DFT results

Calculations on the lanthanum iridium germanide LaIr₃Ge₂ (space group P6/mmm) (+3% uniaxial strain along [1-100]) with DFT-PBEsol yield a mean transverse strain of -0.657 %.
Calculations on the hafnium molybdenum lead sulfide HfMoPb₂S₄ (space group P6̄m2) (+4.5% uniaxial strain along [1-100]) with rev-vdW-DF2 yield a mean transverse strain of -1.148 %.
Calculations on alpha-WB (space group I41/amd) (-1.5% uniaxial strain along [001]) with DFT-r2SCAN yield a mean transverse strain of 0.430 %.
With DFT-PBE, we obtain for Ti₂CN (space group R3̄m) (+3% uniaxial strain along [1-100]) a mean transverse strain of -0.598 %.